Calculated properties

We ran r2SCAN+rVV10 on 80SnO2–20ZnO glass (mol%) (remark: a learned potential made the glass; this method failed its lab check; its conductivities tend to be low) and found that its 100 K thermal conductivity by the Allen-Feldman (AF) method is 0.440 W/(m K), its 150 K thermal conductivity by the Allen-Feldman (AF) method is 0.588 W/(m K), its 200 K thermal conductivity by the Allen-Feldman (AF) method is 0.692 W/(m K), its 250 K thermal conductivity by the Allen-Feldman (AF) method is 0.765 W/(m K), its 400 K thermal conductivity by the Allen-Feldman (AF) method is 0.880 W/(m K) and its 500 K thermal conductivity by the Allen-Feldman (AF) method is 0.915 W/(m K).

When 12.2Sc2O3–22Al2O3–65.8SiO2 glass (mol%) is calculated with r2SCAN+rVV10 (remark: a learned potential made the glass; this method failed its lab check; its conductivities tend to be low), the 100 K thermal conductivity by the Allen-Feldman (AF) method is 0.449 W/(m K), the 150 K thermal conductivity by the Allen-Feldman (AF) method is 0.642 W/(m K), the 200 K thermal conductivity by the Allen-Feldman (AF) method is 0.779 W/(m K), the 250 K thermal conductivity by the Allen-Feldman (AF) method is 0.878 W/(m K), the 400 K thermal conductivity by the Allen-Feldman (AF) method is 1.05 W/(m K) and the 500 K thermal conductivity by the Allen-Feldman (AF) method is 1.11 W/(m K).

We ran r2SCAN+rVV10 on B37N32H31 glass (2.405 g/cc) (remark: a learned potential made the glass; the glass is under strong stress; this method failed its lab check; its conductivities tend to be low) and found that its 600 K thermal conductivity by the Allen-Feldman (AF) method is 2.18 W/(m K).

When 28.2Ta2O5–39.7SiO2–32.1HfO2 glass (mol%) is calculated with r2SCAN+rVV10 (remark: a learned potential made the glass; this method failed its lab check; its conductivities tend to be low), the 100 K thermal conductivity by the Allen-Feldman (AF) method is 0.332 W/(m K), the 150 K thermal conductivity by the Allen-Feldman (AF) method is 0.440 W/(m K), the 200 K thermal conductivity by the Allen-Feldman (AF) method is 0.517 W/(m K), the 250 K thermal conductivity by the Allen-Feldman (AF) method is 0.575 W/(m K), the 400 K thermal conductivity by the Allen-Feldman (AF) method is 0.680 W/(m K) and the 500 K thermal conductivity by the Allen-Feldman (AF) method is 0.718 W/(m K).